Simulation summary

ZrPtGe2 [Pmn21], (100) surface, 8.2 Å film by DFT (PBEsol) (remark: doubtful: it includes the strain energy of another functional's geometry) → surface energy 1.40 J/m²
BeTiB [P6̄m2], (112̄0) facet, 6.6 Å thick by DFT (PBE) → work function 4.14 eV